Simulation summary

According to HSE06 (CP2K, on relaxed structures, mesh: 1), P hopping along Si⁴⁺-O-Si⁴⁺ in amorphous SiO2, model A (across 28: Si-O-Si 140°) has a final-state energy relative to the initial state of the hop of 0.210 eV.
At the PET-MAD (a learned potential, repeats: 2x2x1) level, As hopping along Si²⁺-O-Si³⁺ at a rough Si(001)/SiO2 interface (across 30: Si-O-Si 171°) at +6.0% strain shows a final-state energy relative to the initial state of the hop of 0.190 eV.
At the HSE06 level, Ge hopping along Si⁴⁺-S(for O)-Si⁴⁺ in amorphous SiO2, model A (across 9: Si-O-Si 128°) at -3.9% strain with charge +1 shows a final-state energy relative to the initial state of the hop of 0.330 eV.
At the HSE06 level, Te hopping along Ge(for Si⁰)-Si²⁺-O at a Si(001)/SiO2 interface, model B (entry 21: Si-Si 2.35 Å, Si-O-Si 142°) at -1.5% strain shows a final-state energy relative to the initial state of the hop of 1.58 eV.
According to HSE06, Ge migration along the Si⁰-Si³⁺-O path at the Si(110)/SiO2 interface (model B, entry 12, Si-Si bond length 2.35 Å, Si-O-Si bond angle 128°) has a final-state energy relative to the initial state of the hop of 0.870 eV.
At the r2SCAN (VASP, relaxed, arrangements: 3) level, the O–Si⁴⁺–O hop of H around site 16 (∠Si–O–Si = 131° and 139°) in model D of a thick Si(001)–SiO2 interface shows a final-state energy relative to the initial state of the hop of 0.610 eV.
According to PET-MAD (a learned potential), the Si²⁺–O–Si³⁺ diffusion path of B across bridge 19 (Si–O–Si = 148°) at the +3.0%-strained Si(001)–SiO2 interface (model B) has a final-state energy relative to the initial state of the hop of 0.810 eV.
According to HSE06 (VASP, on a learned potential's structure, mesh: 2, spin orbit: False), P migration along the O–Ge–O path (Ge substituting for Si⁴⁺) at the Si(001)/SiO2 interface (model A, around site 32, Si–O–Si angles of 167° and 165°) has a final-state energy relative to the initial state of the hop of -0.240 eV.